DFT results

According to rev-vdW-DF2, solid Ir(C5H7O3)3 (C5H7O3 has SMILES COC(=O)C=C(C)[O-]) (molecular crystal, space group P-1, Z = 2 in the primitive cell, hypothetical structure based on the Al analogue) has a mean Ir-O bond length of 2.025 angstrom, a min. intermol. O-H dist. of 2.33 angstrom, a shortest intermolecular d(H···H) of 2.05 angstrom and a min. intermol. C-H dist. of 2.84 angstrom.
At the transition-state theory on optB88-vdW//r2SCAN+rVV10 level, the reaction [C6H17N2Si]* + Hf(OtBu)4 → OtBu* + [C6H17N2Si]Hf(OtBu)3* (Hf(OtBu)4 = tetrakis(tert-butoxo)hafnium) at a full inhibitor layer of bis(dimethylamino)dimethylsilane (bound by SiMe2(NMe2)2 → SiC6H17N2* + ½ H2; 1.9 per nm²), less one molecule per cell, on bare Ru(0001) (1.57 nm² cell, gas at 10 Pa) (remark: not checked against measurements; from a constrained structure, not a true saddle; with estimated vibrations) shows a log k (base 10, k in s⁻¹) for the surface reaction from the adsorbed state at 250 °C of -17.8.
At the HSE06 level, interstitial H in amorphous In-Ga-Zn-O with an In:Ga:Zn atomic ratio of 4:1:1 (mean value over samples) (remark: a learned potential made the glass; not checked against measurements; the RPA puts such levels lower in energy) shows an E_CBM − ε(+1/-1) for the lowest-energy site at each q (hydride only at q = -1) of -1.10 eV.
At the r2SCAN+rVV10 on rescaled PBEsol geometries level, the step along [001] on the (110) surface of NiAl (Pm-3m) (unreconstructed, one layer high, from the vicinal (320) surface with terraces 10.1 Å wide, lowest-energy edge termination in PBEsol at midway chemical potentials, whose least coordinated atom is Al with 8 neighbours, with 0.5 more Al atoms per period than the crystal and its terraces would have) (remark: this method missed its lab check) shows a step-edge formation energy per repeat (Δμ at the centre of the window between the elemental limits) of 301 meV, a step energy per unit length at chemical potentials midway between the pure-element limits of 105.4 meV/Å, an E_step per period (Ni-rich, μ_Ni = μ of pure Ni) of 646 meV and an E_step per period (Al-rich, μ_Al = μ of pure Al) of -43 meV.
According to HSE06, a Ge atom (bonded to 4 Ge at 2.46 to 2.50 Å; 1.8 Å into the Ge from the interface) in a stack of Al2O3/Ge(001) interface (remark: one small model of the interface) has a net charge on Ge from ground-state IAO population analysis of -0.10 e.
At the r2SCAN+rVV10 level, a free-standing (010) film of 8 cation layers cut from polar orthorhombic (Pca21) ZrO2 (polar axis c, with 2 H2O taken up on each face per 27 Å² cell) (remark: this method missed its lab check) shows a surface energy σ (mean of both faces, relative to the crystal and free H2O at 0 K) of -0.12 J/m2 and a total-energy change on adsorption per H2O added to the pristine slab (negative if stabilizing) of -1.856 eV.
According to HSE06 (relaxed in HSE06), two H sitting in one O vacancy of amorphous In-Ga-Zn oxide having In:Ga:Zn = 4:2:3 (remark: a learned potential made the glass; not checked against measurements; the RPA puts such levels lower in energy) has a site-to-site standard deviation of the +2/0 thermodynamic transition level of 0.17 eV and a site-to-site variation (standard deviation) of the +2/0 level, after any energetically favourable hop at each charge of 0.24 eV.
According to PBE0-D3(BJ)//ωB97X-D3(BJ), gaseous ReS (name: rhenium monosulfide) (remark: not checked against measurements; includes a large, rough spin-orbit shift; a ground state's spin is unsure) has an EA_vert of 1.90 eV and an adiabatic electron affinity of 1.90 eV.
At the PBEsol (partly with r2SCAN force constants) + T-matrix and Boltzmann transport level, Fe at an interstitial site in AlAs (aluminum arsenide) (neutral defect with 2 unpaired electrons, concentration 1 × 10²⁰ cm⁻³, T = 300 K, RTA) (remark: the same calculation in r2SCAN missed its lab check; leaves out scattering by the defect's spin or reorientation) shows a 50% accumulation frequency of the lattice thermal conductivity of 1.6 THz and a phonon mean free path at 50% cumulative thermal conductivity of 310 nm.
At the vdW-DF2 level, SiH4/c-TaN(100), clean surface, distorted (coverage 0.65 per nm², reacted: split into SiH2 (on N and Ta) and 2 × H (on Ta), 2 Si-H bonds opened) (remark: the same calculation in r2SCAN+rVV10 missed its lab check; the clean slab has a lower form in this method; the thin slab distorts; the surface is metastable, as it has a lower form; other products may be lower) shows an adsorption energy of the reacted state relative to the gas-phase molecule (negative if exothermic) of -0.81 eV.
At the r2SCAN+rVV10 level, a surface F atom (bonded to 2 Al; 0.2 Å above the adsorbate-free surface's top heavy atom) beside reacted BCl3 (split into BCl2 (on O) and Cl (on Al)) on amorphous Al2O3 with 7.2 F per nm² (coverage 0.90 per nm²) (remark: one small patch, and a learned potential made the glass; the surface is metastable, as it has a lower form; other products may be lower) shows a smallest bond length d(F–Al) of 1.81 angstrom and a longest F–Al bond length of 1.90 angstrom.
At the HSE06 level, Na on the In site in bixbyite indium(III) oxide (Ia-3) (ground-state configuration in each charge state) (remark: its two charges lie on unlike sites or axes; not checked against measurements) shows a (0/2−) thermodynamic transition level above the valence band edge of 1.53 eV, a pressure derivative of the (0/-2) level position above the valence-band maximum of 10 meV/GPa and a pressure coefficient of the depth of the (0/-2) charge transition level below the conduction band edge of 27 meV/GPa.
According to DD-PBE0 on HSE06 geometries, Ga on Si's site next to a vacancy of Si in diamond cubic Si (Fd-3m) (charge 0, spin 1/2, about Cs symmetry, nucleus: Si with 4 Si at 2.35 to 2.36 Å, 3.83 Å from the atom with the most spin, mean of 2 alike) (remark: the isotropic part lacks core polarization) has a ²⁹Si isotropic hf coupling (A_xx + A_yy + A_zz)/3 of -25.3 MHz and a ²⁹Si anisotropic hyperfine parameter b (with A∥ = a + 2b) of -4.65 MHz.
At the harmonic transition-state theory on r2SCAN+rVV10//rev-vdW-DF2 level, the reaction AlH3(N(CH3)3)* → AlH3* + N(CH3)3* on Al-terminated RuAl(100) (remark: the same calculation in rev-vdW-DF2 missed its lab check on barriers) shows a lg(k_fwd/s⁻¹) at 200 °C of 5.4, a lg(k_fwd/s⁻¹) at 300 °C of 6.9, a lg(k_fwd/s⁻¹) at 400 °C of 7.9, a log10 of the reverse rate constant in s⁻¹ at 300 °C, per site at unit coverages of 7.7 and a base-10 logarithm of the reactive sticking coefficient at 300 °C of 0.0.
According to B2GP-PLYP-D3(BJ)//ωB97X-D3(BJ), gas-phase MoF5⁺ production via e⁻ + MoF5(OH) → MoF5⁺ + OH + 2e⁻ (remark: not checked against measurements) has a minimum energy thermochemically required for the reaction at 0 K of 12.91 eV.
According to r2SCAN, an O atom (bonded to 3 In and 1 Zn; 3.09 Å from the defect) at an O vacancy holding one H (charge +1; as H on metal; the missing O was bonded to 3 In and 1 Zn; nearest metals Zn at 2.0 Å, In at 2.2 Å, In at 2.2 Å, In at 2.7 Å and Zn at 3.3 Å) in non-crystalline In-Zn oxide of metal composition In:Zn = 1:1 (remark: such values missed their lab check; a learned potential made the glass) has a ¹⁷O quadrupole coupling C_Q (eQV_zz/h) of 3.57 MHz and a quadrupole asymmetry parameter η of 0.63.
According to HISS, a C dangling bond (backed by three Si) near the interface of SiO2 on the polar faces of 4H-SiC (0.8 Å into the 4H-SiC from interface 2, the C face, (000-1), of 4H-SiC against SiO2, total charge +1, reaction: among the atoms of C-H + H in a bond of the channel, a step that breaks C-H and Si-H and forms C-H and C-Si) (remark: one path at one site in one model; the reactants have a lower arrangement; the same calculation in HSE06 missed its lab check) has an energy of the initial state relative to the neutral dangling bond alone, H2 in the gas and a hole at the valence edge of 4H-SiC of -1.97 eV.
At the r2SCAN+rVV10 level, the removal of one surface atom as SiCl(g) on slab of Si0.5Ge0.5(100)-(2×1) with each dimer atom's dangling bond saturated by one Cl and a further 0.8 O atoms adsorbed per nm² (surface unit cell of 1.23 nm²) (remark: not checked against measurements; a rebuilt layer, which a real surface needn't reach; an upper bound; one random arrangement of the alloy) shows an energy of removal at the most favourable site found, using surface ligands where any are needed of 5.63 eV.
At the scalar-relativistic Hartree-Fock level, a single gas-phase pair of neutral Ne and Os atoms (zero of energy at infinitely separated atoms, lowest electronic state obtained) (remark: not checked against measurements; lacks spin-orbit coupling, which matters here) shows an interaction energy at a separation of 0.9 Å of 130.9 eV, an interaction energy at a separation of 1 Å of 84.42 eV, an interaction energy at a separation of 1.1 Å of 54.54 eV, an interaction energy at a separation of 1.2 Å of 35.43 eV, an interaction energy at a separation of 1.3 Å of 23.35 eV and an interaction energy at a separation of 1.4 Å of 15.84 eV.
According to rev-vdW-DF2//r2SCAN+rVV10, the reaction Ru(EtCp)2 → C14H17Ru* + H* (by C-H scission; Ru(EtCp)2 = bis(ethylcyclopentadienyl)ruthenium) at a full inhibitor layer of (dimethylamino)trimethylsilane (bound by SiMe3(NMe2) → SiC5H14N* + ½ H2; 2.0 per nm²), less one molecule per cell, on bare Co(0001) (1.47 nm² cell) (remark: not checked against measurements) has a reaction energy from the separated reactants to the adsorbed products of -0.98 eV.
At the LAK on r2SCAN geometries level, a Ga atom (bonded to 4 O; 2.47 Å from the defect) at interstitial H (charge +1; as a hydroxyl; nearest metals In at 2.5 Å, Ga at 2.5 Å, Zn at 2.5 Å, In at 2.5 Å and In at 3.0 Å) in amorphous InGaZnO4 (remark: such values missed their lab check; a learned potential made the glass) shows a quadrupole interaction constant C_Q of the ⁷¹Ga nucleus of 27.3 MHz.
According to PBE0-D3(BJ)//ωB97X-D3(BJ), the reaction SbClBr(g) + e⁻ → SbBr⁺(g) + Cl(g) + 2e⁻ (remark: not checked against measurements) has a minimum energy thermochemically required for the reaction at 0 K of 11.47 eV.
At the ωB97M-V//ωB97X-D3(BJ) level, gaseous VI⁻ (quartet, anion of: vanadium monoiodide) (remark: a ground state's spin is unsure) shows a spin-state splitting E_sextet − E_quartet (no ZPE) of 0.21 eV.
According to r2SCAN ΔSCF on r2SCAN+rVV10 geometries, an O atom (bonded to Ru) of intact adsorbed RuO4 on TiN(111) slab capped by a complete O plane in place of the next N plane, with one O–H bond per three capping O atoms (adsorbate coverage of 1.08 per nm²) (remark: its lab check passed, but had no case like this; an idealized termination; partly dissociated, with a bond stretched by over 18%; a bond of the surface opens; a charge-transfer final state, so the main line may lie higher) has an O 1s core-electron binding energy (CEBE) from E_F on a scale anchored to one measured line of 530.20 eV.
According to r2SCAN, diffusion of Cu atoms along a Σ9 (221)/[1-10] symmetric tilt grain boundary in FCC Cu (remark: this method missed its lab check) has an Arrhenius activation energy for diffusion along [1-10], including any point-defect formation term of 0.94 eV, an Arrhenius activation energy for diffusion along [11-4], including any point-defect formation term of 0.94 eV and a minimum activation energy over directions, referenced to bulk diffusion of -1.03 eV.
At the r2SCAN level, an O atom (bonded to 1 Ga and 3 Zn; 2.94 Å from the defect) at interstitial H (charge -1; as H on metal; nearest metals Zn at 1.7 Å, Zn at 1.8 Å, Zn at 2.7 Å, Zn at 3.1 Å and Zn at 3.2 Å) in non-crystalline In–Ga–Zn oxide with [In]:[Ga]:[Zn] = 5:1:6 (remark: not checked against measurements; a learned potential made the glass; usually not the lowest form at this charge; without the cell's charged background, about 0.2 eV higher per unit of positive charge; with the core hole its sign may differ) shows an initial-state O 1s binding energy relative to the average for oxygen in the defect-free film of 0.81 eV and an initial-state oxygen 1s core-electron binding energy minus that of the same atom without the defect of -0.07 eV.
According to r2SCAN, polar orthorhombic HfO2 with both Si substitution (3.12% of cation sites) and uncompensated O-site vacancies (1.56% of O sites) (zero stress, single Hf31SiO63 SQS, single domain, axis 1 ∥ long axis, axis 3 ∥ P (fluorite reference)) (remark: not checked against measurements) has a 33 component of the piezoelectric stress tensor e of -1.39 C m⁻², a 31 component of the piezoelectric stress tensor e of -1.72 C m⁻², a 32 component of the piezoelectric stress tensor e of -1.18 C m⁻², a 15 component of the piezoelectric stress tensor e of -0.33 C m⁻² and a 24 component of the piezoelectric stress tensor e of 0.90 C m⁻².
According to RPBE at r2SCAN's lattice, H at an interstitial site paired with Ag on the Zn site in ZnO (zinc oxide) (q = 0, point group Cs) has a H-O bond distance at the defect site of 0.987 angstrom.
According to optB88-vdW//rev-vdW-DF2, CH3F(ads) on Mo(321) (remark: the same calculation in rev-vdW-DF2 missed its lab check) has a surface binding energy of the adsorbate, E_b (negative if bound) of -0.54 eV and an E_f [CH4(g)/HF(g)/H2(g) reference] of 0.54 eV.
At the LAK level, PbZnBa (P63/mmc) (DFT-r2SCAN optimised crystal structure) shows a G/A (ballistic) across (0001) of 0.0333 ×10¹⁵ S/m², a G/A (ballistic) across (10-10) of 0.0611 ×10¹⁵ S/m², a G/A (ballistic) across (11-20) of 0.0617 ×10¹⁵ S/m² and a G/A (ballistic) across (10-11) of 0.0584 ×10¹⁵ S/m².
According to collision-limit rate theory on PBE0-D3(BJ)//ωB97X-D3(BJ), the gas-phase reaction CuI + HCOOH → Cu(HCOO) + HI (remark: the same calculation in ωB97M-V missed its lab check on rates; no saddle was found, and the real rate may be far lower) has a log10 rate constant (upper bound, cm3 molecule-1 s-1, 100 °C, high-P limit) of -23.1, a log10 rate constant (upper bound, cm3 molecule-1 s-1, 200 °C, high-P limit) of -20.3, a log10 rate constant (upper bound, cm3 molecule-1 s-1, 300 °C, high-P limit) of -18.4 and a log10 rate constant (upper bound, cm3 molecule-1 s-1, 400 °C, high-P limit) of -17.1.
According to r2SCAN, a freestanding 1.18-nm-thick (111)-oriented thin film of Al3Sc (scandium trialuminide) (Pm-3m) (slab of 5 atomic layers, ordered F adlayer (3.5 atoms/nm²) on the top surface, 300 K, transport along [1-21]) (remark: not checked against measurements) has a ballistic conductance per width G/W at -0.2 eV relative to the Fermi level of 5.18 G₀/nm, a ballistic conductance per width G/W at -0.1 eV relative to the Fermi level of 4.09 G₀/nm, a ballistic conductance per width G/W at +0.1 eV relative to the Fermi level of 4.65 G₀/nm and a ballistic conductance per width G/W at +0.2 eV relative to the Fermi level of 4.80 G₀/nm.